DFT results

Crystal, System, Method, Remark, Result
a-HfO2 with a surface OH coverage of 6.7 per nm², "reaction [C3H4F3S]* + HfCl4 → Cl* + [C3H4F3S]HfCl3 at a full inhibitor layer of CF3C2H4SH (bound by CF3C2H4SH + OH* → C3H4SF3* + H2O; 3.3 per nm²), 1.19 nm² cell, gas at 10 Pa", transition-state theory on rev-vdW-DF2//r2SCAN+rVV10, "not checked against measurements; from a constrained structure, not a true saddle; one patch of a glass that a learned potential made; the constraint may raise the top; the products lie above the transition state; with estimated vibrations", decadic logarithm of the rate coefficient in s⁻¹ for reaction out of the adsorbed state at 250 °C 5.5
clean Mo(110) surface, "reaction [C12H28NSi]* + MoO2Cl2 → Cl* + [C12H28NSi]MoO2Cl* at a full inhibitor layer of (dimethylamino)dimethyl(octyl)silane (bound by SiMe2(nOct)(NMe2) → SiC12H28N* + ½ H2; 2.6 per nm²), 1.54 nm² cell, gas at 10 Pa", transition-state theory on optB88-vdW//r2SCAN+rVV10, "not checked against measurements; from a constrained structure, not a true saddle; the adsorbed precursor is ionized, so this holds only at about one per cell; the product can fall back, so it assumes a further step that takes 1 s; the top may be a constrained point on the way into the layer; with estimated vibrations", "log10 of the site-normalized net reaction rate in s⁻¹ at 250 °C, with competing channels neglected -9.5; log10 of the site-normalized net reaction rate in s⁻¹ at 400 °C, with competing channels neglected -10.1; log10 of the site-normalized net reaction rate in s⁻¹ at 550 °C, with competing channels neglected -10.9"
"bare CoSi2(111), ending in a Si-Co-Si trilayer", "reaction RuO4 → RuO3* + O* (with further changes of bonds), 1.10 nm² cell", rev-vdW-DF2//r2SCAN+rVV10, not checked against measurements; other bonds change too, "reaction energy with the products still adsorbed, referenced to the separated reactants -6.90 eV"
clean TiN(100) surface, "reaction CoCp2 → C10H9Co* + H* (by C-H scission, with the H going to the surface's N; CoCp2 = bis(cyclopentadienyl)cobalt), 1.16 nm² cell, gas at 10 Pa", transition-state theory on optB88-vdW//r2SCAN+rVV10, r2SCAN+rVV10 missed its lab check on sticking probabilities; with estimated vibrations, decadic logarithm of the rate coefficient in s⁻¹ for reaction out of the adsorbed state at 250 °C 1.6
clean Ru(0001) surface, "reaction Hf(NMe2)4 → Hf(NMe2)3* + NMe2* (Hf(NMe2)4 = tetrakis(dimethylamido)hafnium) at a full inhibitor layer of diethyl disulfide (bound by Et2S2 → 2 C2H5S*; 2.5 per nm²), 1.57 nm² cell, gas at 10 Pa", transition-state theory on r2SCAN+rVV10, "not checked against measurements; the inhibitors move aside, over an unknown barrier; the product can fall back, so it assumes a further step that takes 1 s; with estimated vibrations", "log10 of the site-normalized net reaction rate in s⁻¹ at 150 °C, with competing channels neglected -34.5; log10 of the site-normalized net reaction rate in s⁻¹ at 250 °C, with competing channels neglected -31.7; log10 of the site-normalized net reaction rate in s⁻¹ at 350 °C, with competing channels neglected -29.8"
"AlN(0001), with NH2 on three in four of the top Al atoms and NH3 on the rest, carrying the product of Mo(MeCp)(CO)2(NO) → Mo(MeCp)(CO)(NO)* + CO", "reaction Mo(MeCp)(CO)(NO)* + H2 → MoH(CO)(NO)* + MeCpH, 1.00 nm² cell", rev-vdW-DF2//r2SCAN+rVV10, not checked against measurements; the adsorbed and transition states count from slightly different forms of the surface; the polar slab has an unscreened field; the reference surface relaxed to a lower form, energy barrier with respect to the adsorbed state 1.46 eV
clean W(110) surface, "reaction Hf(MeCp)2Me2 → C14H19Hf* + H* (by C-H scission; Hf(MeCp)2Me2 = dimethylbis(methylcyclopentadienyl)hafnium) at a full inhibitor layer of aniline (bound by aniline → C6H6N* + ½ H2; 2.7 per nm²), 1.48 nm² cell", r2SCAN+rVV10, -, r‡(C–H) for the reacting atoms 1.59 Å; r‡(H–W) for the reacting atoms 2.13 Å; r‡(C–W) for the reacting atoms 2.94 Å
"ZnO(0001) (wurtzite, hydroxylated, bridging OH 5.6/nm²)", "MoF6 adsorbed, 1.08 nm² cell, gas at 10 Pa", transition-state theory on optB88-vdW//r2SCAN+rVV10, not checked against measurements; includes a rearrangement of the surface; the polar slab has an unscreened field, "log10 θ_eq of the intact molecule at 250 °C, neglecting reactions 0.0"
a-Al2O3 with a surface OH coverage of 7.2 per nm², "reaction [C8H18O3P]H* + MoCl5 → [C8H18O3P]MoCl4* + HCl at a full inhibitor layer of octylphosphonic acid (bound by OctPO3H2 → OctPO3H2*; 4.5 per nm²), 1.11 nm² cell", r2SCAN+rVV10, "not checked against measurements; from a constrained structure, not a true saddle; one patch of a glass that a learned potential made; the reference layer relaxed to a lower form; the slab has a lower form", apparent activation energy relative to the separated reactants 2.03 eV; energy barrier with respect to the adsorbed state 2.61 eV
β-Si3N4(0001) surface with 6.0 Cl atoms and 6.0 NH groups per nm², "bis(ethylcyclopentadienyl)ruthenium adsorbed, 1.50 nm² cell", transition-state theory on HSE06-D3(BJ)//r2SCAN+rVV10, not checked against measurements, activation energy of non-dissociative desorption at 250 °C (Arrhenius) 0.57 eV; log10 of the first-order rate constant for molecular desorption in s⁻¹ at 150 °C 10.3; log10 of the first-order rate constant for molecular desorption in s⁻¹ at 250 °C 11.6; log10 of the first-order rate constant for molecular desorption in s⁻¹ at 350 °C 12.5; log10 of the first-order rate constant for molecular desorption in s⁻¹ at 450 °C 13.1
a-SiO2 with a surface OH coverage of 4.1 per nm², "Mo(CO)6 adsorbed on a full inhibitor layer of (dimethylamino)dimethyl(octyl)silane (bound by SiMe2(nOct)(NMe2) + H* → SiC10H23* + C2H7N; 2.8 per nm²), less one molecule per cell,, 1.45 nm² cell, gas at 10 Pa", transition-state theory on HSE06-D3(BJ)//r2SCAN+rVV10, not checked against measurements; a better pose may have been missed; one patch of a glass that a learned potential made; the reference layer relaxed to a lower form; the slab has a lower form; with estimated vibrations, "log10 θ_eq of the intact molecule at 250 °C, neglecting reactions -8.0"
"amorphous MoO3 with 4.1 OH per nm² (a model of molybdenum's native oxide), carrying the product of O-H* + Ru(EtCp)(dmpd) → O-Ru(EtCp)* + Hdmpd", "reaction Ru(EtCp)* + H2 → RuH(EtCp)* + H* (with that H on an atom that held the fragment), 1.46 nm² cell", rev-vdW-DF2//r2SCAN+rVV10, "not checked against measurements; from a constrained structure, not a true saddle; one patch of a glass that a learned potential made; the precursor's own reaction is doubtful", energy barrier with respect to the adsorbed state 0.60 eV; apparent activation energy relative to the separated reactants 0.50 eV
amorphous Ta2O5 with 4.7 OH per nm², "reaction [C2H5O]* + MoCl5 → Cl* + [C2H5O]MoCl4 at a full inhibitor layer of ethanol (bound by EtOH + OH* → C2H5O* + H2O; 4.7 per nm²), less one molecule per cell,, 1.27 nm² cell, gas at 10 Pa", transition-state theory on HSE06-D3(BJ)//r2SCAN+rVV10, "not checked against measurements; from a constrained structure, not a true saddle; one patch of a glass that a learned potential made; the slab has a lower form; the top may be a constrained point on the way into the layer; with estimated vibrations", Arrhenius activation energy for reaction from the adsorbed state (400 °C) 0.87 eV; decadic logarithm of the rate coefficient in s⁻¹ for reaction out of the adsorbed state at 400 °C 5.4
bare cubic-phase TaN(100) with a distortion, "reaction EtOH → OEt* + H* (by O-H scission, on the surface's metal atoms; EtOH = ethanol), 1.54 nm² cell", rev-vdW-DF2//r2SCAN+rVV10, r2SCAN+rVV10 missed its lab check on barriers; a structure isn't fully relaxed; its electronic state is in doubt; the ideal slab's distortion is peculiar to this cell, energy barrier with respect to the adsorbed state 0.71 eV; apparent activation energy relative to the separated reactants -0.38 eV
a-TiO2:OH (4.1 per nm²) with O-Mo(CO)3(cht·H)* from the O-H* + Mo(cht)(CO)3 step, "reaction Mo(CO)3(cht·H)* + H2 → Mo(CO)2(cht·H)(H2)* + CO, 1.46 nm² cell, gas at 10 Pa", transition-state theory on r2SCAN+rVV10, not checked against measurements; a lower path may exist; one patch of a glass that a learned potential made; the ligand could probably leave far faster unaided, "log10 of the site-normalized net reaction rate in s⁻¹ at 150 °C, with competing channels neglected -6.4; log10 of the site-normalized net reaction rate in s⁻¹ at 250 °C, with competing channels neglected -4.1; log10 of the site-normalized net reaction rate in s⁻¹ at 350 °C, with competing channels neglected -2.7; log10 of the site-normalized net reaction rate in s⁻¹ at 450 °C, with competing channels neglected -1.7"
"bare NiSi(010), in the setting Pnma, whose b is the shortest axis", "MoF6 adsorbed, 1.13 nm² cell, gas at 10 Pa", transition-state theory on optB88-vdW//r2SCAN+rVV10, "not checked against measurements; a lower, reacted state exists; the adsorbed molecule has a nearly broken bond; the slab has a lower form", "log10 θ_eq of the intact molecule at 250 °C, neglecting reactions 0.0"
"hydroxylated monoclinic ZrO2(-111), with 4.5 bridging OH per nm², carrying the product of Ru(dmbd)(CO)3 → Ru(dmbd)(CO)2* + CO", "reaction Ru(dmbd)(CO)2* + H2 → Ru(dmbd)(CO)(H2)* + CO, 1.33 nm² cell, gas at 10 Pa", transition-state theory on ωB97M-V//r2SCAN+rVV10, not checked against measurements, "log10 of the site-normalized net reaction rate in s⁻¹ at 150 °C, with competing channels neglected -15.7; log10 of the site-normalized net reaction rate in s⁻¹ at 250 °C, with competing channels neglected -12.0; log10 of the site-normalized net reaction rate in s⁻¹ at 350 °C, with competing channels neglected -9.4; log10 of the site-normalized net reaction rate in s⁻¹ at 450 °C, with competing channels neglected -7.6"
a-WO3 surface (4.1 OH nm⁻²) representing the native oxide of tungsten, "reaction O-H* + HfCl4 → O-HfCl3* + HCl at a full inhibitor layer of butylphosphonic acid (bound by BuPO3H2 + OH* → PC4H10O3* + H2O; 1.4 per nm²), 1.46 nm² cell", optB88-vdW//r2SCAN+rVV10, not checked against measurements; one patch of a glass that a learned potential made, "apparent activation energy relative to the separated reactants -0.46 eV; energy barrier with respect to the adsorbed state 0.76 eV; E_TS(inhibited) − E_TS(uninhibited), each at its best site 0.32 eV; reaction energy with the products still adsorbed, referenced to the separated reactants -1.19 eV; E(separated products) − E(separated reactants) -0.79 eV"
clean Cu(111) surface, "reaction HfCl4 → HfCl3* + Cl* at a full inhibitor layer of benzoic acid (bound by PhCOOH → C7H5O2* + ½ H2; 5.4 per nm²), 1.48 nm² cell, gas at 10 Pa", transition-state theory on rev-vdW-DF2//r2SCAN+rVV10, "not checked against measurements; an inhibitor lifts off the surface, over an unknown barrier; from a constrained structure, not a true saddle; includes a rearrangement of the surface; the inhibitors move aside, over an unknown barrier; the top may be a constrained point on the way into the layer; with estimated vibrations", "log10 of the site-normalized net reaction rate in s⁻¹ at 150 °C, with competing channels neglected -19.2; log10 of the site-normalized net reaction rate in s⁻¹ at 250 °C, with competing channels neglected -15.3; log10 of the site-normalized net reaction rate in s⁻¹ at 350 °C, with competing channels neglected -12.7"